PBEsol+DMFT run on NiPt2Te6 (space group R-3) finished: calculated band gap = 0.00 eV
HSEsol run on SSiY2 (space group P4/mmm) finished: volume = 22.4 Å³ per atom